DFT results

* Sn₂CuPdLa (P2₁/m): AM05 mean density of states in a window of roughly ±0.2 eV centred on EF 0.452 states/eV per atom
* AgAu₂PdBa₆ (R3), Pd_Au (q = 0) (7-fold site), 30-atom cell: hybrid DFT (HSE06) mean density of states in a window of roughly ±0.4 eV centred on EF 0.561 states/eV per atom
* Ca₅SrO₆ (C2/m), Bi_Ca (site 1 of 3), 1 in 15: DFT (PBEsol) net spin magnetisation per cell 1 μB, largest on-site spin moment 0.172 μB
* Mg₂BaP₂O₈ (P3̄): DFT (PBEsol) me* 0.50 m_0
* WCo₂Si₂ (I4/mmm): DFT (PBEsol) ΔHf -0.24 eV per atom
* Mg₆Si₂N (111) surface (Fm3̄m), 19.5 Å film: DFT (LDA) mean density of states in a window of roughly ±0.2 eV centred on EF 0.310 states/eV per atom
* MoIr8 (I4/mmm), (100) surface, 16.3 Å film: DFT (PBEsol) mean density of states in a window of roughly ±0.2 eV centred on EF 0.962 states/eV per atom
* tetragonal BaO2 (I4/mmm), (100) surface, 15.1 Å film: hybrid DFT (HSE06) electron affinity (EA) 1.24 eV
* Mo₇V₅ (C2/m): DFT (r2SCAN) min. internuclear distance 2.622 Å
* perovskite InLaO₃, Y_La, 1 in 8: DFT (PBEsol) substitutional energy 0.00 eV
* AlZn₃Zr₄ (P4/mmm): DFT (PBEsol) (remark: without LO-TO splitting) highest-frequency Γ mode without LO–TO splitting 296 1/cm
* PbAuLa (Cmc2₁), Ce_La, 1 in 8: r2SCAN+rVV10 (remark: doubtful: it includes the strain energy of another functional's geometry) substitutional energy 0.30 eV
* CdAt3 (C2), Te substituting for At (site 1 of 4), 1 in 24: DFT (r2SCAN) net spin magnetisation per cell 1 μB, largest on-site spin moment 0.498 μB
* Cs2AgAuCl6 (I4/mmm): r2SCAN0 calculated gap between the highest occupied and lowest unoccupied levels 2.302 eV
* NaCl-type ScS, Hf_Sc, 1 in 16: optPBE-vdW mean density of states in a window of roughly ±0.4 eV centred on EF 0.587 states/eV per atom
* VNb₃Ta₄C₈ (P2/m): mBEEF mean density of states in a window of roughly ±0.4 eV centred on EF 0.366 states/eV per atom
* NpS (Pm3̄m), V_Np (q = 0), 32-atom cell: DFT (r2SCAN) mean density of states in a window of roughly ±0.4 eV centred on EF 0.914 states/eV per atom, spin polarization around the Fermi energy 80.27 %, net spin magnetisation per cell 70.65 μB, largest on-site spin moment 4.386 μB
* HfBa₂O₄ (001) surface (I4/mmm), 13.3 Å film: MACE-MPA-0 (machine-learned potential) surface energy per unit area 0.52 J/m^2
* SiO₂ (C2/c), Br_O (site 1 of 3), 2.78% Br: DFT (PBEsol) net spin magnetisation per cell 1 μB, largest on-site spin moment 0.134 μB
* In₂Ag₂Te₃Se (Pc): DFT (r2SCAN) mean atomic volume 32.5 Å³ per atom
* Lu2ZrTiO7 (Imma): MACE-MPA-0 (machine-learned potential) (remark: doubtful: the cell and its end members may not have kept one structure) alloy formation enthalpy from the Fd3̄m parent compounds Lu₂Ti₂O₇ and Lu₂Zr₂O₇ -2.107 meV per atom
* InAl5As6 (R3), neutral As vacancy (site 3 of 4), 24-atom cell: TPSSh (remark: doubtful) calculated maximum gap around the Fermi energy 0.671 eV, net spin magnetisation per cell 1 μB
* La₅NS₄ (110) surface (I4/mmm), 8.6 Å film: r2SCAN+SOC (remark: doubtful: it includes the strain energy of another functional's geometry) surface energy per unit area 0.53 J/m^2
* GaRh₂V (P4/mmm): DFT (r2SCAN) mean density of states in a window of roughly ±0.4 eV centred on EF 0.640 states/eV per atom
* Mo₃Nb₂ (R3̄m), V_Mo (q = 0) (next to 2 Mo and 6 Nb), 35-atom cell, Nb-rich: DFT (r2SCAN) formation energy E_f 3.22 eV
* AlIn4GaP4As2 (Cm): DFT (PBEsol) me* 0.05 m_0
* SnZnP₂ (Fdd2): hybrid DFT (HSE06) mean atomic volume 22.8 Å³ per atom
* TaZr₃S₈ (R3̄m), V_S (q = 0) (next to 1 Ta and 2 Zr), 24-atom cell: HSE06+D3(BJ) mean density of states in a window of roughly ±0.4 eV centred on EF 0.280 states/eV per atom
* cinnabar-type HgSe, Re_Hg, 1 in 12: DFT (r2SCAN) substitutional energy 2.53 eV
* Pd2Bi (Cmc21): hybrid DFT (HSE06) calculated band-gap energy 0.00 eV [lab value: Pd2Bi (B8_1, P63/mmc): band gap = 0 eV (a metal, no gap)]
* Al₅Mn (P2₁/m), V_Al (q = 0) (site 4 of 4), 36-atom cell: MS-PBEl mean density of states in a window of roughly ±0.4 eV centred on EF 0.427 states/eV per atom, spin polarization around the Fermi energy -23.12 %, net spin magnetisation per cell 12.01 μB, largest on-site spin moment 2.625 μB
* CoK₂F₂Br₂ (C2/m): r2SCAN0 calculated maximum gap around the Fermi energy 6.155 eV, calculated gap between the highest occupied and lowest unoccupied levels 6.155 eV, largest on-site spin moment 2.764 μB